Calculated properties

Calculations on hexagonal close-packed elemental ruthenium with DFT-r2SCAN yield a D(E) averaged from about 0.4 eV below to about 0.4 eV above E_F of 0.811 states/eV per atom.
Calculations on trigonal ScCu₂InO₄ (space group P3̄m1) with MACE-MPA-0 (machine-learned potential) yield a VRH shear modulus G of 36.15 GPa, an isotropic Young's modulus in the Voigt–Reuss–Hill (VRH) scheme of 98.78 GPa, a single-crystal elastic constant C11 of 175.5 GPa, a single-crystal elastic constant C12 of 71.13 GPa, a single-crystal elastic constant C13 of 86.01 GPa and a single-crystal elastic constant C33 of 316.1 GPa.
With DFT-PBEsol, we obtain for monoclinic titanium orthosilicate (space group P2) an avg. distance from Ti to its 4 NNs of 1.803 Å.
With HSE06@PBE, we obtain for a sheet of Sb2S3 (space group R-3m) (3 layers) an electron affinity of 4.98 eV.